Calculated properties

Crystal  Space group  Case  Theory  Remark  E$_{vac}$ − E$_F$ [eV]
orthorhombic Y-Ni-Zn compound YNi$_2$Zn  Pmma, #51  (001) surface, 19.6 Å thin film  PBEsol  -  3.54
tetragonal MgVGe (magnesium vanadium germanide)  P4/nmm, #129  (100) surface, 9.5 Å thin film  r2SCAN  -  4.37
tetragonal Ca-Y-Ru compound CaY$_2$Ru  P4/mmm, #123  (110) surface, 7.2 Å thin film  PBEsol  -  3.22
tetragonal ordered Hf$_{0.8}$Ti$_{0.2}$C  I4/m, #87  (100) surface, 3.6 Å thin film  PBEsol  -  3.68
Pt7Ag5  P2/m  (100) surface, 17.8 Å film  TM  -  5.18
orthorhombic Pd-Ag compound PdAg$_5$  Cmmm, #65  (100) surface, 4.0 Å thin film  r²SCAN+SOC  -  4.49
orthorhombic CoNiGe$_2$ (cobalt nickel germanide)  Pmn2$_1$, #31  (010) surface, 10.6 Å thin film  PBEsol  -  4.74
orthorhombic Mg-Pd-Ga compound MgPdGa  Pnma, #62  (010) surface, 8.3 Å thin film  HSE06  -  4.14
YNiZn3  P21/m  (100) surface, 12.1 Å film  r²SCAN+rVV10  -  3.54
orthorhombic Ni$_2$B (nickel boride)  Pnma, #62  (001) surface, 6.2 Å thin film  r2SCAN  -  4.82
tetragonal Nb-W compound Nb$_4$W$_5$  I4/mmm, #139  (100) surface, 19.2 Å thin film  HISS  -  3.83
cubic Ti-Mo-Pd compound Ti$_2$MoPd  Fm$\bar{3}$m, #225  (110) surface, 4.4 Å thin film  EV93  -  3.72
tetragonal Sc-Hf-Sn compound ScHfSn  P4/nmm, #129  (100) surface, 8.4 Å thin film  r²SCAN+SOC  -  3.80
ZrTiSiGe  Pm  (010) surface, 12.9 Å film  r2SCAN  -  3.72
Ba-Ca-Sn compound BaCaSn  -  (001) slab, t ≈ 10 Å, outermost Ba atoms replaced with Pd  MVS  -  3.32
monoclinic IrP$_2$ (iridium phosphide)  P2$_1$/c, #14  (010) surface, 8.7 Å thin film  r²SCAN+D3(BJ)-ATM  -  5.18
cubic Y-Ga compound YGa$_3$  Pm$\bar{3}$m, #221  (111) surface, 14.6 Å thin film  r2SCAN  -  4.04
trigonal Hf-Pd-Al compound HfPd$_3$Al$_2$  P$\bar{3}$m1, #164  (10$\bar{1}$0) surface, 11.5 Å thin film  PBEsol  -  3.81
orthorhombic ScPdSi (scandium palladium silicide)  Pnma, #62  (001) surface, 7.5 Å thin film  r2SCAN  -  3.43
RhPd4Ni4  -  (100) film, about 8 Å thick (on the ordered crystal's own axes)  BEEF-vdW  -  4.84
orthorhombic Ta-Sn compound Ta$_5$Sn  Cmmm, #65  (010) surface, 20.5 Å thin film  r²SCAN+SOC  -  4.98
Mg-Pt-In compound MgPtIn  -  (100) slab, t ≈ 14 Å, outermost In atoms replaced with Ga  PBEsol  -  3.92
tetragonal MnPt$_7$Si$_2$ (manganese platinum silicide)  I4/mmm, #139  (100) surface, 3.9 Å thin film  r2SCAN  not the ground state  5.12
CsCl-type PdCa  Pm$\bar{3}$m, #221  (110) surface, 9.8 Å thin film  PBEsol  -  3.08